Computed values

At the PBEsol level, Zr2N(001) surface (I4_1/amd) (slab thickness = 11.9 Å) shows a density of states within about 0.2 eV of the Fermi level of 0.537 states/eV per atom. At the HSE06 level, a (0001)-oriented film of In2AgNi2 (approximately 10 Å thick, indexed in the ordered unit cell, with Al on the outermost In sites) shows a calculated band gap of 0.00 eV. According to optB86b-vdW, a neutral Ta-on-Mo antisite in TiTaMo2Co12 (P-6m2) (48-atom cell) has a density of states within about 0.4 eV of the Fermi level of 1.029 states/eV per atom. At the MACE-MPA-0 (machine-learned potential) level, SnGa2CdO6(001) surface (C2/c) (slab thickness = 5.5 Å) shows a surface energy of 0.66 J/m². According to HSE06, ordered CdSe0.6Te0.4(100) surface (I-4m2) (slab thickness = 6.6 Å) has an ionization energy of 5.83 eV. According to PBEsol, the (010) surface of Ni3AsS (Pmc21) (12.9 Å film) has a surface energy of 0.77 J/m². According to r2SCAN, Cd substituting for Mn (4-fold site) in CuMn5S8 (I-4m2) (1 in 10) (remark: doubtful) has a substitution energy of 0.93 eV. At the HSE06 level, the (11-20) surface of Ca2Cu2PAs (P-6m2) (4.1 Å film) shows an electron affinity of 2.67 eV. At the r2SCAN level, OsCs2O4 (I-42m) shows a volume of 28.7 Å³ per atom. According to r2SCAN, a neutral missing In atom (site 7 of 8) in In8N5As3 (P3m1) (cell size N_atoms = 48) has a mean outward shift of the defect site's first shell of neighbours of 0.188 Å and a largest shift of a host atom of 1.876 Å. At the r2SCAN level, the (010) surface of FeP4 (C2221) (10.1 Å film) shows an ionization energy of 4.62 eV. At the r2SCAN level, a Se dopant on a S site (2-fold site) in NaH2S2O4 (C2) (1 of 8 replaced) (remark: doubtful: the cell isn't fully relaxed) shows a substitution energy of 0.21 eV. According to PBEsol, Cu4La2P3 (I-4m2) has a volume of 17.2 Å³ per atom. At the MACE-MPA-0 (machine-learned potential) level, a neutral Cs vacancy in CsB3H3 (Fm-3m) (28-atom cell, from the pure elements) shows a formation energy of 2.73 eV. According to SG4, Al4Ir3 (R-3m) has a density of states within about 0.4 eV of the Fermi level of 0.401 states/eV per atom. According to WC, a neutral missing vanadium atom (site 1 of 2) in V2CGe (R3m) (cell size N_atoms = 28) has a density of states within about 0.4 eV of the Fermi level of 0.597 states/eV per atom. According to MS1, neutral Ga on the Li site (site 2 of 2) in Ga2AlLi3O6 (C2/m) (36 atoms per supercell, pure elements as reference) (remark: doubtful: the cell isn't fully relaxed) has a formation energy of 6.10 eV. According to HSE06, an isolated sheet of CrTlO2Cl2 (Pmm2) (number of layers: 2) has a largest spin moment on one atom of 2.927 μB. At the PBEsol level, Cd substituting for In in Ba3In2P4 (C2/c) (1 in 8) shows a substitution energy of 0.86 eV. At the LDA level, the (110) surface of In6P2As3Sb (P2/m) (6.9 Å film) (remark: doubtful: it includes the strain energy of another functional's geometry) shows a surface energy of 0.58 J/m². According to LDA, a Bi dopant on a Te site (site 2 of 2) in Mo2SSe2Te (Cm) (1 of 4 replaced) has a calculated widest gap near the Fermi level of 0.556 eV and a calculated gap between filled and empty levels of 0.000 eV. At the MGGAC level, a (010)-oriented film of SnCuAuAg (approximately 9 Å thick, indexed in the ordered unit cell, with In on the outermost Ag sites) shows a work function of 4.30 eV. At the r2SCAN level, ZnIr4Nb3 (P4/mmm) shows a density of states within about 0.2 eV of the Fermi level of 0.760 states/eV per atom. At the SCAN level, a Ga dopant on a Cr site in A15 Cr3Ge (1 of 24 replaced) (remark: doubtful: it includes the strain energy of another functional's geometry) shows a substitution energy of 1.48 eV. At the HSE06 level, Hf5N4(001) surface (I4/m) (slab thickness = 9.1 Å) shows a calculated band gap of 0.00 eV. According to r2SCAN, the neutral Xe interstitial in Ga9Co2Ba (P6/mmm) (cell size N_atoms = 24) has a density of states within about 0.4 eV of the Fermi level of 0.281 states/eV per atom. At the PBEsol level, Al6CuPt3(11-20) surface (P3m1) (slab thickness = 4.2 Å) shows a surface energy of 1.54 J/m². According to r2SCAN, TlSe-type In0.5Ga0.5Te(100) surface (slab thickness = 12.4 Å) has a mean distance to the nearest neighbour of 2.832 Å, a distance between the film's outermost nuclei of 11.31 Å and a shortest distance between two atoms of 2.618 Å. According to SG4, the (110) surface of Pt5Ag4 (I4/mmm) (12.0 Å film) (remark: doubtful: it includes the strain energy of another functional's geometry) has a surface energy of 1.60 J/m². At the PBEsol level, ordered W0.5Mo0.5Pd2 (P4/mmm) shows a lowest optical phonon at the zone centre (negative if imaginary) of 68.29 cm⁻¹. At the HSE06 level, Heusler PbPd2Sc(110) surface (slab thickness = 7.0 Å) (remark: doubtful: it includes the strain energy of another functional's geometry) shows a surface energy of 1.07 J/m². At the HSE06 level, ordered GaP0.5Sb0.5(110) surface (I-42d) (slab thickness = 8.2 Å) shows a surface energy of 0.65 J/m².